Hf3ZrNb4N8 (P-6m2) | DFT-PBE (remark: doubtful: it includes the strain energy of another functional's geometry) | enthalpy of mixing ΔH_mix from the P3m1 end members ZrNbN2 and HfNbN2 0.362 meV per atom